DFT results

1. CuB6S3 in R-3: DFT (PBE) atomic volume 12 A^3/atom